Computed values

| Crystal | System | Method | Remark | log10 of net reaction events per site per second at 150 °C, disregarding competing reactions | log10 of net reaction events per site per second at 250 °C, disregarding competing reactions | log10 of net reaction events per site per second at 350 °C, disregarding competing reactions | log10 of net reaction events per site per second at 450 °C, disregarding competing reactions |
|---|---|---|---|---|---|---|---|
| Si(110):H with one Si–H bond per top-layer atom | reaction Si-H* + SiMe3(NMe2) → Si-NMe2* + SiHMe3 (SiMe3(NMe2) = (dimethylamino)trimethylsilane), 1.25 nm² supercell, gas pressure 10 Pa | transition-state theory on HSE06-D3(BJ)//r²SCAN+rVV10 | r2SCAN+rVV10 missed its lab check on sticking probabilities; with estimated vibrations | -25.4 | -21.1 | -18.1 | -15.9 |
| clean Co(0001) | reaction Ru(dmbd)(CO)3 → Ru(dmbd)(CO)2* + CO* (Ru(dmbd)(CO)3 = tricarbonyl(2,3-dimethylbutadiene)ruthenium), 0.84 nm² supercell, gas pressure 10 Pa | transition-state theory on optB88-vdW//r²SCAN+rVV10 | r2SCAN+rVV10 missed its lab check on sticking probabilities | 4.2 | 4.1 | 4.1 | 4.1 |